According to r2SCAN + T-matrix and Boltzmann transport, interstitial N in 4H-SiC [P63mc] (4H polytype, neutral, 1 unpaired electron, 1e20 defects/cm³) (remark: this method missed its lab check; leaves out scattering by the defect's spin or reorientation) has an average phonon-defect relaxation rate 1/τ at 2 THz, force-constant change only of 0.17 ns⁻¹, an average phonon-defect relaxation rate 1/τ at 3 THz, force-constant change only of 1.1 ns⁻¹, an average phonon-defect relaxation rate 1/τ at 4 THz, force-constant change only of 4.7 ns⁻¹, an average phonon-defect relaxation rate 1/τ at 6 THz, force-constant change only of 66 ns⁻¹, an average phonon-defect relaxation rate 1/τ at 8 THz, force-constant change only of 100 ns⁻¹ and an average phonon-defect relaxation rate 1/τ at 12 THz, force-constant change only of 66 ns⁻¹.